{"formula": "splitting of CHCHCHCHC* into CHCHCHC* + CH* on the mixed aluminum/rhodium-terminated RhAl(110) surface", "xc": "rev-vdW-DF2", "remark": "this method missed its lab check", "intrinsic activation energy of the surface step, from the adsorbed reactant [eV]": 1.54}
{"formula": "the reaction B2* → 2 B* on Mo(110)", "xc": "r²SCAN+rVV10//rev-vdW-DF2", "remark": "the same calculation in rev-vdW-DF2 missed its lab check; the saddle has no imaginary mode on a rigid slab", "intrinsic activation energy of the surface step, from the adsorbed reactant [eV]": 0.47}
{"formula": "splitting of an adsorbed NHNH molecule into 2 NH adspecies on W(110)", "xc": "r²SCAN+rVV10//rev-vdW-DF2", "remark": "the same calculation in rev-vdW-DF2 missed its lab check", "intrinsic activation energy of the surface step, from the adsorbed reactant [eV]": 0.17, "saddle-point energy with respect to the gaseous reactant [eV]": -4.07}
{"formula": "splitting of adsorbed CO2 into adsorbed CO and one oxygen adatom on the silicon-terminated (10-11) plane of hexagonal MoSi2", "xc": "rev-vdW-DF2", "remark": "this method missed its lab check", "intrinsic activation energy of the surface step, from the adsorbed reactant [eV]": 0.40, "saddle-point energy with respect to the gaseous reactant [eV]": -0.23}
{"formula": "rearrangement of Ti(NH2)Br3* into Ti(HBr)(NH)Br2* on the N/Ti termination of TiN(100)", "xc": "r²SCAN+rVV10//rev-vdW-DF2", "remark": "the same calculation in rev-vdW-DF2 missed its lab check", "intrinsic activation energy of the surface step, from the adsorbed reactant [eV]": 3.09}
{"formula": "reaction Al(iPr-amd)(CH3)* → Al(iPr-amd)* + CH3* on Cu(111)", "case": "iPr-amd: N,N'-diisopropylacetamidinate", "xc": "optB88-vdW//rev-vdW-DF2", "remark": "the same calculation in rev-vdW-DF2 missed its lab check", "intrinsic activation energy of the surface step, from the adsorbed reactant [eV]": 0.75}
{"formula": "the reaction cyclo[C(CH2CH3)(SiCl3)CHCHCHCH]* → (EtCp)* + SiCl3* on Si-terminated IrSi(011) (axes b < a < c)", "xc": "r²SCAN+rVV10//rev-vdW-DF2", "remark": "the same calculation in rev-vdW-DF2 missed its lab check; only an estimate, as no saddle converged", "intrinsic activation energy of the surface step, from the adsorbed reactant [eV]": 2.17, "saddle-point energy with respect to the gaseous reactant [eV]": -0.05}
{"formula": "cyclo[C(CH2CH3)CH2CH2CH2CHCH]* + * → cyclo[C(CH2CH3)CH2CH2CHCHCH]* + H* over Ru(0001)", "xc": "r²SCAN+rVV10//rev-vdW-DF2", "remark": "the same calculation in rev-vdW-DF2 missed its lab check", "intrinsic activation energy of the surface step, from the adsorbed reactant [eV]": 0.58}
{"formula": "the reaction CH3CH(CH3)C(CH3)CH3* → CH3C(CH3)C(CH3)CH3* + H* on Ru/Si-terminated CsCl-type RuSi(110)", "xc": "RPBE//rev-vdW-DF2", "remark": "the top lies below the separated reactants or products", "intrinsic activation energy of the surface step, from the adsorbed reactant [eV]": 0.17}
{"formula": "reaction Ni(CO)4* → Ni(CO)3* + CO* on Ni/Si-terminated NiSi(111) precovered with 2.6 H per nm²", "case": "1.16 nm² cell", "xc": "rev-vdW-DF2", "remark": "this method missed its lab check on clean surfaces' barriers; an adsorbed state may be short-lived; only an estimate, as no saddle converged", "intrinsic activation energy of the surface step, from the adsorbed reactant [eV]": 0.04}
{"formula": "dissociation of SiIN(C(CH3)(NCH3))(CH3)* into SiN(C(CH3)(NCH3))(CH3)* and I* on Si-terminated CoSi2(111)", "xc": "optB88-vdW//rev-vdW-DF2", "remark": "the same calculation in rev-vdW-DF2 missed its lab check", "intrinsic activation energy of the surface step, from the adsorbed reactant [eV]": 0.77}
{"formula": "surface reaction CH3CHC(O)CHCHCHCH_ads → CH3CHC(O)CHCHCHC_ads + H_ads on single-crystal Ir(111)", "xc": "optB88-vdW//rev-vdW-DF2", "remark": "the same calculation in rev-vdW-DF2 missed its lab check", "intrinsic activation energy of the surface step, from the adsorbed reactant [eV]": 0.61}
{"formula": "the reaction Ta(CH3)* → Ta(CH2)* + H* on Si-terminated TaSi2(10-12)", "xc": "optB88-vdW//rev-vdW-DF2", "remark": "the same calculation in rev-vdW-DF2 missed its lab check; the barrier may be too low, as DFT didn't follow the whole path", "intrinsic activation energy of the surface step, from the adsorbed reactant [eV]": 1.05}
{"formula": "the reaction MoNF3* → MoNF2* + F* on Mo/N-terminated β-Mo2N(001)", "xc": "RPBE//rev-vdW-DF2", "intrinsic activation energy of the surface step, from the adsorbed reactant [eV]": 0.73}
{"formula": "surface reaction CH3C(O)O_ads → CH2C(O)O_ads + H_ads on single-crystal Co(0001)", "xc": "RPBE//rev-vdW-DF2", "intrinsic activation energy of the surface step, from the adsorbed reactant [eV]": 1.74}
{"formula": "Rh(CH2CHCH2)(CO)2* → Rh(CO)2* + CH2CHCH2* over the Si-terminated (011) facet of RhSi (MnP-type structure, b < a < c)", "xc": "optB88-vdW//rev-vdW-DF2", "remark": "the same calculation in rev-vdW-DF2 missed its lab check", "intrinsic activation energy of the surface step, from the adsorbed reactant [eV]": 0.06, "saddle-point energy with respect to the gaseous reactant [eV]": -2.68}
{"formula": "the reaction Al(N(CH3)2)* → Al* + N(CH3)2* on Al-terminated θ-CuAl2(001)", "xc": "optB88-vdW//rev-vdW-DF2", "remark": "the same calculation in rev-vdW-DF2 missed its lab check", "intrinsic activation energy of the surface step, from the adsorbed reactant [eV]": 0.55}
{"formula": "the reaction BO* → B* + O* on Rh(111)", "xc": "optB88-vdW//rev-vdW-DF2", "remark": "the same calculation in rev-vdW-DF2 missed its lab check", "intrinsic activation energy of the surface step, from the adsorbed reactant [eV]": 2.32}
{"formula": "TiF* → Ti* + F* on the Si-terminated C49-TiSi2(021) surface (a < c < b)", "xc": "optB88-vdW//rev-vdW-DF2", "remark": "the same calculation in rev-vdW-DF2 missed its lab check", "intrinsic activation energy of the surface step, from the adsorbed reactant [eV]": 1.05}
{"formula": "dissociation of Ti(CH3C(CH2)CH3)I3* into TiI3* and CH3C(CH2)CH3* on Al-terminated γ-TiAl(110)", "xc": "RPBE//rev-vdW-DF2", "remark": "may include the slab's own magnetism; only an estimate, as no saddle converged; the top lies below the separated reactants or products", "intrinsic activation energy of the surface step, from the adsorbed reactant [eV]": -0.18}
{"formula": "F loss from Ta(NH3)F* to give Ta(NH3)* and F* on the N-terminated (10-11) facet of epsilon-TaN", "xc": "rev-vdW-DF2", "remark": "this method missed its lab check", "intrinsic activation energy of the surface step, from the adsorbed reactant [eV]": 1.01}
{"formula": "reaction H2* → 2 H* on Ni-terminated δ-Ni2Si(100) (axes b < a < c)", "xc": "rev-vdW-DF2", "remark": "this method missed its lab check", "intrinsic activation energy of the surface step, from the adsorbed reactant [eV]": 0.44, "saddle-point energy with respect to the gaseous reactant [eV]": -0.14}
{"formula": "dissociation of adsorbed AlHBr into AlBr* and H* on Al-terminated Al3Ta(110)", "xc": "RPBE//rev-vdW-DF2", "remark": "the top lies below the separated reactants or products", "intrinsic activation energy of the surface step, from the adsorbed reactant [eV]": 0.46}
{"formula": "decomposition of Al(N(CH3)2)2F* to Al(N(CH3)2)F* and N(CH3)2* on the Al/Ir-terminated (110) surface of IrAl", "xc": "r²SCAN+rVV10//rev-vdW-DF2", "remark": "the same calculation in rev-vdW-DF2 missed its lab check", "intrinsic activation energy of the surface step, from the adsorbed reactant [eV]": 0.86, "saddle-point energy with respect to the gaseous reactant [eV]": -2.35}